DFT results

Fe2Si (Cmcm) | r2SCAN | ε1 at 633 nm -1.1 | imaginary part of the dielectric function at 633 nm 16